First-principles data

[r2SCAN+U] V(PO4)(OH) (P-1): effective mass of electrons at an angle of 13° to the crystallographic c axis = 2.0 m_e, electron effective mass me* (3° off the b-axis) = 2.7 m_e, effective mass of conduction electrons along a direction inclined 2° to the reciprocal lattice vector a* = 19 m_e
[r2SCAN+rVV10] BaSr2SnCl8 (Pmmm): electron effective mass along a = 0.78 m_e, me* along b = 1.2 m_e
[r2SCAN+rVV10] Tl2MnTi2Se6 (C2/m): me* at 5° from a = 0.62 m_e, effective mass of electrons at an angle of 5° to the normal of the ab plane = 1.6 m_e, me* along b = 2.2 m_e
[r2SCAN] BaMgTaN3 (Cmcm): electron effective mass along a = 0.29 m_e, me*[001] = 0.40 m_e, me* along b = 2.6 m_e
[r2SCAN+U] HgCoNpO6 (P-31c): electron effective mass in the ab plane = 16 m_e, me*[001] = 50 m_e
[r2SCAN+rVV10] HgNO2 (P21/c): me* along b = 2.1 m_e, effective mass of electrons at an angle of 3° to the crystallographic c axis = 2.3 m_e, effective mass of conduction electrons along a direction inclined 3° to the reciprocal lattice vector a* = 2.6 m_e
[r2SCAN] LiScNpS4 (Imma): me* along b = 5.5 m_e, me*[001] = 12 m_e, electron effective mass along a = 25 m_e
[r2SCAN] ZnTaO3F (P-1): me* at 13° from a = 0.94 m_e, electron effective mass me* (17° off the b-axis) = 3.6 m_e, effective mass of electrons at an angle of 8° to the normal of the ab plane = 15 m_e
[r2SCAN] NaAlSe2 (I4/mcm): electron effective mass in the ab plane = 0.23 m_e, me*[001] = 0.21 m_e
[r2SCAN+rVV10] Tl4CdI6 (P4/mnc): electron effective mass in the ab plane = 0.41 m_e, me*[001] = 0.28 m_e
[r2SCAN] ZnSiF6 (zinc silicofluoride) (P-31c): electron effective mass in the ab plane = 0.60 m_e, me*[001] = 0.54 m_e
[r2SCAN] Ba3PdSn2O9 (P-3m1): electron effective mass in the ab plane = 0.44 m_e, me*[001] = 0.53 m_e
[r2SCAN+rVV10] Rb2PbCl2F4 (I4/mmm): electron effective mass in the ab plane = 1.2 m_e, me*[001] = 0.66 m_e
[r2SCAN+rVV10] C9H10ClFO2S (P-1): electron effective mass along a = 1.3 m_e, electron effective mass me* (12° off the b-axis) = 34 m_e
[r2SCAN] InPO4 (indium(III) phosphate) (I-4): electron effective mass in the ab plane = 0.64 m_e, me*[001] = 0.59 m_e
[r2SCAN+rVV10] RbLi2AcBr6 (R-3): electron effective mass in the ab plane = 0.44 m_e, me*[001] = 0.49 m_e
[r2SCAN] BiCd2SbO6 (R3): electron effective mass in the ab plane = 0.45 m_e, me*[001] = 2.0 m_e
[r2SCAN] EuPdF6 (R-3): electron effective mass in the ab plane = 3.5 m_e, me*[001] = 2.6 m_e
[r2SCAN+U] Cs3TiF6 (Immm): electron effective mass along a = 6.4 m_e, me* along b = 6.6 m_e, me*[001] = 27 m_e
[r2SCAN+rVV10] NaLiZn2Br6 (C2/c): me* at 3° from a = 0.36 m_e, effective mass of electrons at an angle of 3° to the normal of the ab plane = 0.38 m_e, me* along b = 0.42 m_e
[r2SCAN+rVV10] C4H12N6O3 (P-1): electron effective mass me* (14° off the b-axis) = 8.6 m_e, me* at 15° from a = 22 m_e
[r2SCAN+rVV10] Rb2Li2HfSe4 (C2/m): me* along b = 0.22 m_e, me*[001] = 0.88 m_e
[r2SCAN+rVV10] TlHg6Se4Br5 (I4/m): electron effective mass in the ab plane = 0.49 m_e, me*[001] = 0.27 m_e
[r2SCAN] Cs3AgCr2O8 (P-3m1): electron effective mass in the ab plane = 8.8 m_e, me*[001] = 5.3 m_e
[r2SCAN] Sm(SeO3)Cl (Pnma): me* along b = 1.6 m_e, me*[001] = 7.5 m_e, electron effective mass along a = 12 m_e
[r2SCAN] BaEu2Ti2O7 (I4/mmm): electron effective mass in the ab plane = 1.8 m_e, me*[001] = 14 m_e
[r2SCAN+rVV10] C18H6Ag2N14 (P21/c): me* along b = 6.4 m_e
[r2SCAN+rVV10] Cs6PbS4 (P63mc): electron effective mass in the ab plane = 10 m_e, me*[001] = 1.2 m_e
[r2SCAN+rVV10] Tl2BaI4 (Cmmm): me*[001] = 0.21 m_e, electron effective mass along a = 0.28 m_e, me* along b = 1.0 m_e
[r2SCAN] RaMgPH (P3m1): electron effective mass in the ab plane = 0.37 m_e, me*[001] = 0.63 m_e
[r2SCAN+U] MgNiVO(PO4)2 (Pnma): me* along b = 3.3 m_e
[r2SCAN+rVV10] Tl3CrSe3 (P21/m): effective mass of electrons at an angle of 12° to the normal of the ab plane = 0.20 m_e, me* along b = 0.24 m_e, me* at 12° from a = 0.48 m_e